Simulation summary

[PET-OMat-S (machine-learned potential)] InGaAl2O6 in R3: cell volume per atom = 10.1 A^3/atom
[GGA-PBE] NaAuRe2O8 in #82: electron band mass = 0.74 m_e
[vdW-DF] YInGa2N4 in #47, 5 GPa (remark: doubtful): average DOS within approximately ±0.2 eV of the Fermi level = 0.149 states/eV per atom
[SevenNet-0 (machine-learned potential)] ZnPbAl in #99: lowest Γ-point phonon frequency excluding acoustic modes (imaginary reported as negative) = 21.37 cm-1
[SevenNet-0 (machine-learned potential)] WVSi2 in #26: lowest Γ-point phonon frequency excluding acoustic modes (imaginary reported as negative) = 85.83 cm-1
[r²SCAN] orthorhombic lanthanum scandium oxide in #62, uniaxial strain ∥ [100]: +4.5% (remark: without LO-TO splitting): ω_max(Γ) = 648 cm-1
[GGA-PBE] Al3P2As in #156: harmonic mean of the directional hole effective masses = 0.308 m_e
[GGA-PBE] TaNbO4 in #65, 4 GPa: cell volume per atom = 11.8 A^3/atom
[GGA-PBE] HfNiSi2 in #51, 6 GPa: distance from silicon to the furthest atom in its first coordination sphere = 2.732 Å, relative change in volume ΔV/V0 = -4.067 %
[LDA] ReSeTe in #160: cell volume per atom = 21.3 A^3/atom
[PBE+D3(BJ)] PbCaH4 in #31: average DOS within approximately ±0.4 eV of the Fermi level = 0.030 states/eV per atom
[GGA-PBEsol] barium metaantimonate (BaSb2O6) in #162, biaxially strained by -1.2% in the (11-20) plane: εzz (z normal to the (11-20) plane) = 0.959 %